formula, theory, remark, result
a-(GeO2)0.259(TiO2)0.124(Al2O3)0.036(TeO2)0.58, r2SCAN with HSE06's shift, a learned potential made the glass, calculated Tauc optical gap 3.80 eV; real part of the refractive index at 633 nm 2.049
a-Si0.85Sr0.15O0.705N0.763, r2SCAN with HSE06's shift, a learned potential made the glass, calculated Tauc optical gap 5.03 eV; real part of the refractive index at 633 nm 1.785
"melt-quenched amorphous ZrO₂-La₂O₃-SiO₂-BaO (19 mol% SiO₂, 17.9 mol% BaO and 11.7 mol% La₂O₃, balance ZrO₂)", r2SCAN with HSE06's shift, a learned potential made the glass, calculated Tauc optical gap 5.36 eV; real part of the refractive index at 633 nm 1.959
amorphous Al47Hf29Si24 oxide, r2SCAN with HSE06's shift, a learned potential made the glass, calculated Tauc optical gap 6.02 eV; real part of the refractive index at 633 nm 1.774
a-Ge12Sb25Te51Se12, r2SCAN with HSE06's shift, "a learned potential made the glass; this method failed a lab check: Tauc gap, between like materials", calculated Tauc optical gap 0.695 eV
a-(SiO2)0.77(BaO)0.23, r2SCAN with HSE06's shift, a learned potential made the glass, calculated Tauc optical gap 6.45 eV; real part of the refractive index at 633 nm 1.565
a-Al0.54Sr0.46O0.759N0.341, r2SCAN with HSE06's shift, a learned potential made the glass, calculated Tauc optical gap 3.49 eV; real part of the refractive index at 633 nm 1.883
amorphous Al75Si25 oxynitride with 16% N, r2SCAN with HSE06's shift, a learned potential made the glass, calculated Tauc optical gap 5.44 eV; real part of the refractive index at 633 nm 1.704
"melt-quenched amorphous Ga₂O₃-In₂O₃-SiO₂-WO₃ (19.7 mol% SiO₂, 18 mol% In₂O₃ and 16.4 mol% WO₃, balance Ga₂O₃)", r2SCAN with HSE06's shift, a learned potential made the glass, calculated Tauc optical gap 4.07 eV; real part of the refractive index at 633 nm 1.887
a-Hf0.72Si0.28O1.53N0.313, r2SCAN with HSE06's shift, a learned potential made the glass, calculated Tauc optical gap 4.43 eV; real part of the refractive index at 633 nm 2.065
a-(SiO2)0.55(MgO)0.4(BaO)0.05, r2SCAN with HSE06's shift, a learned potential made the glass, calculated Tauc optical gap 6.10 eV; real part of the refractive index at 633 nm 1.577
a-AlO0.704N0.531, r2SCAN with HSE06's shift, a learned potential made the glass, calculated Tauc optical gap 4.41 eV; real part of the refractive index at 633 nm 1.864
a-(In2O3)0.389(GeO2)0.403(WO3)0.208, r2SCAN with HSE06's shift, a learned potential made the glass, calculated Tauc optical gap 3.56 eV; real part of the refractive index at 633 nm 2.009
a-(ZrO2)0.55(HfO2)0.392(La2O3)0.058, r2SCAN with HSE06's shift, a learned potential made the glass, calculated Tauc optical gap 5.22 eV; real part of the refractive index at 633 nm 2.143
amorphous Ta27Te73 oxide, r2SCAN with HSE06's shift, a learned potential made the glass, calculated Tauc optical gap 3.77 eV; real part of the refractive index at 633 nm 2.172
melt-quenched amorphous Al₂O₃/CaO-doped SiO₂ (8.7 mol% Al₂O₃ and 8.7 mol% CaO), r2SCAN with HSE06's shift, a learned potential made the glass, calculated Tauc optical gap 7.02 eV; real part of the refractive index at 633 nm 1.519